orthorhombic ZrCrSi4C6 (space group No. 25), -2% uniaxial strain along [001]
functional: SCAN
net magnetic moment μ: 0.16 μB/atom

Hf2MoMn3 (space group R-3m)
functional: SCAN
remark: doubtful
net magnetic moment μ: 0.67 μB/atom

monoclinic K4IrS4 (space group No. 12)
functional: TASK
remark: not the ground state
net magnetic moment μ: 0.33 μB/atom

trigonal VMo3S7Se (space group No. 156)
functional: DFT-r2SCAN
net magnetic moment μ: 0.08 μB/atom

orthorhombic FeCoNi5 (space group No. 44)
functional: DFT-r2SCAN
net magnetic moment μ: 1.15 μB/atom

tetragonal Ca2FeO3Br (space group No. 129)
functional: HSE06+D3(BJ)
remark: not the ground state
net magnetic moment μ: 0.71 μB/atom

cubic MnCu2Ga (space group No. 225), started as Fm-3m
functional: LDA+SOC
net magnetic moment μ: 0.87 μB/atom

hexagonal ZrMn6GaSn5 (space group No. 187), on the lattice of ZrMn6GaPb5
functional: optB88-vdW
net magnetic moment μ: 1.38 μB/atom

cubic perovskite potassium trifluoronickelate, +1.5% biaxial strain in the (001) plane, other dimensions held
functional: DFT-PBEsol
net magnetic moment μ: 0.00 μB/atom

cubic Fe3Mo (space group No. 223), on the lattice of CrFe3
functional: PBEsol+SOC
remark: doubtful
net magnetic moment μ: 1.38 μB/atom

Li2MnBr5 (space group Cm)
functional: DFT-PBEsol
net magnetic moment μ: 0.00 μB/atom

TiSi3VC5 (space group P3m1), on the lattice of TiSi3TaC5
functional: DFT-r2SCAN
net magnetic moment μ: 0.06 μB/atom

orthorhombic MgVO3 (space group No. 63)
functional: DFT-r2SCAN
net magnetic moment μ: 0.20 μB/atom

trigonal Ni7Cu2 (space group No. 162)
functional: DFT-r2SCAN
net magnetic moment μ: 0.50 μB/atom

tetragonal MnPt3Ni4 (space group No. 123), -0.5% biaxial strain in the (001) plane
functional: HSE12s
remark: not the ground state
net magnetic moment μ: 1.20 μB/atom

tetragonal TaCo (space group No. 123)
functional: r2SCAN+SOC
remark: not the ground state
net magnetic moment μ: 0.92 μB/atom